First-principles data

Formula & Space group & Functional & Pressure shift rate of the highest-frequency vibrational mode [cm-1/GPa] & Mode Grüneisen parameter γ(ω$_{max}$) & Lowest mode gamma of vibrations at 50 cm-1 or higher & K$_{0}$ [GPa] \\
\hline
Sr2Ni(SeO3)2Cl2 & P21/c & r2SCAN+U & 5.7 & 0.39 & 0.36 & 58 \\